CuSi2P3 [Cc] by the study of doping limits (r2SCAN, against HSE06's band edges) → p-type dopability limit above the valence band edge -0.48 eV, n-type dopability limit below the conduction-band minimum (CBM) -0.36 eV
ZnIn$_2$SnP$_4$ [#82] by the study of doping limits (r2SCAN, against HSE06's band edges) → p-type dopability limit above the valence band edge 0.35 eV, n-type dopability limit below the conduction-band minimum (CBM) 0.13 eV, lesser of the p-type doping limit above E$_V$ and the n-type doping limit below E$_C$ 0.13 eV
Ag2MgSiTe4 [I-4] by the study of doping limits (r2SCAN, against HSE06's band edges) → p-type dopability limit above the valence band edge 0.22 eV, n-type dopability limit below the conduction-band minimum (CBM) 0.95 eV, lesser of the p-type doping limit above E$_V$ and the n-type doping limit below E$_C$ 0.22 eV
Cu$_2$ZnSiTeS$_3$ [#8] by the study of doping limits (r2SCAN, against HSE06's band edges) → p-type dopability limit above the valence band edge 0.05 eV, n-type dopability limit below the conduction-band minimum (CBM) 1.20 eV
ordered inverse spinel Zn$_2$SnO$_4$ [#91] by the study of doping limits (r2SCAN, against HSE06's band edges) → p-type dopability limit above the valence band edge 1.63 eV, n-type dopability limit below the conduction-band minimum (CBM) -0.68 eV
DySbTe$_3$ [#10] by the study of doping limits (r2SCAN+rVV10, against HSE06's band edges) → p-type dopability limit above the valence band edge 0.07 eV, n-type dopability limit below the conduction-band minimum (CBM) -0.08 eV
Al$_5$O$_3$N$_3$ [#25] by the study of doping limits (r2SCAN, against HSE06's band edges) → p-type dopability limit above the valence band edge 1.90 eV
Zn3BeS4 [I-42m] by the study of doping limits (r2SCAN, against HSE06's band edges) → p-type dopability limit above the valence band edge -0.21 eV, n-type dopability limit below the conduction-band minimum (CBM) 0.71 eV
Sb$_4$Te$_3$Se$_3$ [#160] by the study of doping limits (r2SCAN+rVV10, against HSE06's band edges) → p-type dopability limit above the valence band edge -0.25 eV, n-type dopability limit below the conduction-band minimum (CBM) 0.15 eV
SrZn$_2$As$_2$ [#62] by the study of doping limits (r2SCAN+rVV10, against HSE06's band edges) → p-type dopability limit above the valence band edge -0.85 eV, n-type dopability limit below the conduction-band minimum (CBM) 0.32 eV
tetragonal BaO$_2$ by the study of doping limits (r2SCAN, against HSE06's band edges) → p-type dopability limit above the valence band edge 0.20 eV
CdTe by the study of doping limits (r2SCAN, against HSE06's band edges) → p-type dopability limit above the valence band edge -0.24 eV, n-type dopability limit below the conduction-band minimum (CBM) -0.43 eV
SmBi$_3$O$_6$ [#206] by the study of doping limits (r2SCAN, against HSE06's band edges) → p-type dopability limit above the valence band edge 0.64 eV
In2Ga3P3Te3 [Cm] by the study of doping limits (r2SCAN, against HSE06's band edges) → p-type dopability limit above the valence band edge 0.69 eV
Ca$_3$SbN [#221] by the study of doping limits (r2SCAN, against HSE06's band edges) → p-type dopability limit above the valence band edge -0.33 eV, n-type dopability limit below the conduction-band minimum (CBM) -1.002 eV
Sn$_3$GeO$_5$ [#4] by the study of doping limits (r2SCAN, against HSE06's band edges) → p-type dopability limit above the valence band edge 0.37 eV